DFT results

Within rev-vdW-DF2, the reaction Ti(CH3CH(CH3)O)* → Ti* + CH3CH(CH3)O* on Si/Ti-terminated C54-TiSi2(131) (axes a < b < c) is found to have a length of the breaking Ti-O bond in the transition state of 3.16 Å, a rigid-slab imaginary frequency at the first-order saddle point, given as a positive number of 20 cm^-1, a net adsorbate charge at the transition state from Bader analysis of 0.38 e and a ZPE(TS) − ZPE(reactant state) of -0.01 eV.